Ag<sub>6</sub>Al<sub>4</sub>Ge<sub>2</sub>O<sub>12</sub>Sr (space group Cm, monoclinic) / r²SCAN / volumetric mass density: 6.18 g/cc / formation energy with respect to competing phases: 92 meV atom⁻¹ / cohesive energy E<sub>c</sub>: 5.01 eV atom⁻¹ / DOS at E<sub>F</sub>: 0.05 per eV per atom
B<sub>6</sub>La<sub>3</sub>Ru<sub>8</sub> (space group Fmmm, orthorhombic) / r²SCAN / volumetric mass density: 8.98 g/cc / formation energy with respect to competing phases: 42 meV atom⁻¹ / cohesive energy E<sub>c</sub>: 6.32 eV atom⁻¹ / DOS at E<sub>F</sub>: 0.70 per eV per atom